First-principles data

harmonic transition-state theory on r2SCAN+rVV10//rev-vdW-DF2 predicts that Mo(NH2)(HF)F3* → Mo(NH2)F3* + HF* on the Mo/N-terminated β-Mo2N(001) surface (remark: the same calculation in rev-vdW-DF2 missed its lab check on barriers; may include the slab's own magnetism) has a log₁₀ of the forward rate constant k_f (s⁻¹) at 200 °C of 10.4, a log₁₀ of the forward rate constant k_f (s⁻¹) at 300 °C of 10.8 and a log₁₀ of the forward rate constant k_f (s⁻¹) at 400 °C of 11.1.

PBE0-D3(BJ) predicts that the gas-phase reaction SiI(NMe2)3 → Si(NMe2)3 + I has a d_reactant(Si-I), leaving ligand of 2.524 Å, an overall Wiberg-Mayer bond order between the leaving ligand and the rest of the complex of 0.76, a reciprocal of the compliance constant of the bond that breaks of 125 N/m, a Σq_Bader over the atoms of the leaving ligand, reactant state of -0.67 e and a D_e to unrelaxed fragments of 381 kJ mol⁻¹.

rev-vdW-DF2 gives SiH3Cl(ad) → SiH3(ad) + Cl(ad) on Ni/Si-terminated NiSi(111) precovered with 2.6 × 10¹⁴ Si atoms/cm² (in-plane cell area 1.16 nm²) (remark: not checked against measurements) a ΔE_rxn (species adsorbed separately) of -0.77 eV.

HSE06 ΔSCF on r2SCAN+rVV10 geometries predicts that a C atom (bonded to 2 O and C) of intact adsorbed tBuCOOH on dehydrated amorphous SiO2 with strained, exposed Si sites and 1.4 free OH/nm² (adsorbed at a surface density of 0.69 × 10¹⁴ per cm²) (remark: its lab check passed, but had no case like this; one small patch, and a learned potential made the glass; the surface is metastable, as it has a lower form; at best metastable, as a reacted form is lower; less sure, as electrons probably drifted into a level that the hole pulls down) has a C 1s core-level binding energy (CLBE, from the surface's pre-adsorption vacuum level, aligned to one measured peak) of 296.05 eV.

harmonic transition-state theory on RPBE//rev-vdW-DF2 gives the reaction SiCl(CH3)2* → SiClCH3* + CH3* on Co(0001) a log₁₀ of the forward rate constant k_f (s⁻¹) at 200 °C of 4.6, a log₁₀ of the forward rate constant k_f (s⁻¹) at 300 °C of 5.9, a log₁₀ of the forward rate constant k_f (s⁻¹) at 400 °C of 6.8 and a base-10 logarithm of the per-site reverse rate constant in s⁻¹ at 300 °C and unit coverages of 7.2.

RPBE//r2SCAN+rVV10 gives the reaction 1/2 F2(g) → F(surface) on clean Al(110) surface after uptake of 17.8 F atoms/nm² (surface area of 0.90 nm² per cell) (remark: r2SCAN+rVV10 missed its lab check; a rebuilt layer, which a real surface needn't reach) a mean differential reaction energy over the range from zero to this coverage of -4.23 eV and a coverage-averaged reaction energy, 13.3 nm⁻² → this coverage of -4.15 eV.

transition-state theory on r2SCAN+rVV10 gives the reaction [C6H6N]* + Ru(dmbd)(CO)3 → [C6H6N]Ru(dmbd)(CO)2* + CO (Ru(dmbd)(CO)3 = tricarbonyl(2,3-dimethylbutadiene)ruthenium) at a full inhibitor layer of aniline (bound by aniline → C6H6N* + ½ H2; 4.5 per nm²) on clean (100) surface of TiN (1.78 nm² slab cell, gas phase at 10 Pa) (remark: not checked against measurements; from a constrained structure, not a true saddle; its electronic state is in doubt; the final products' energy is unknown; with estimated vibrations) a log10 of net reaction events per site per second at 150 °C, disregarding competing reactions of -55.3, a log10 of net reaction events per site per second at 250 °C, disregarding competing reactions of -45.4 and a log10 of net reaction events per site per second at 350 °C, disregarding competing reactions of -38.6.

PBE0-D3(BJ)//ωB97X-D3(BJ) predicts that the removal of one iodine atom from an isolated CBr2I2 molecule to leave CBr2I (remark: not checked against measurements) has an energy required to break the bond at T = 0 K of 1.54 eV.

ωB97M-V//ωB97X-D3(BJ) predicts that the gas-phase dissociative ionization e⁻ + Htriaz → (CH3)2CHNN⁺ (as loosely held pieces) + NHiPr + 2 e⁻ (parent molecule: 1,3-diisopropyltriazene) has a thermochemical threshold at 0 K of 8.29 eV.

one-shot HSE06 on r2SCAN+rVV10 orbitals and geometries predicts that an m-HfO2 (-111) slab in vacuum (P21/c, 4 cation layers) (before adsorption) (remark: not checked against measurements) has a specific surface energy (mean of both faces) of 1.13 J/m² and an energy with respect to the bulk monoclinic (P21/c) phase of 383.6 meV per cation.

r2SCAN meta-GGA predicts that N diffusing interstitially in RuAl (No. 221) (at the highest-energy saddle point for 3D diffusion, N coordinated by 2 Ru and 2 Al) has a lower vibrational energy ħω of N perpendicular to the migration path (host atoms fixed) of 50 meV and an energy ħω of the higher of the two N modes transverse to the diffusion path (frozen lattice) of 102 meV.

r2SCAN+rVV10 gives a free-standing (111) film of 5 cation layers cut from cubic (fluorite, Fm-3m) CeO2 (with 1 NH3 taken up on each face per 51 Å² cell) (remark: not checked against measurements; sensitive to the arrangement of H; the k-mesh can miss a band edge) a depth of the bulk conduction band minimum below the mean vacuum level of the two faces of 3.27 eV.